Calculated properties

[r²SCAN+rVV10//rev-vdW-DF2] reaction CH₃OH* → CH₃O* + H* on Ir(211) precovered with 1.6 hfac per nm², 1.82 nm² cell, hfac: hexafluoroacetylacetonate (remark: the same calculation in rev-vdW-DF2 missed its lab check on clean surfaces' barriers; any barrier to entering the layer is left out): transition-state energy referenced to the vapor-phase reactant = -0.78 eV
[rev-vdW-DF2] reaction Rh(acac)3* → Rh(acac)2* + acac* on Rh(211) precovered with 1.1 acac per nm², 1.78 nm² cell, acac: acetylacetonate (remark: this method missed its lab check on clean surfaces' barriers; any barrier to entering the layer is left out; DFT didn't follow the whole path): transition-state energy referenced to the vapor-phase reactant = -1.30 eV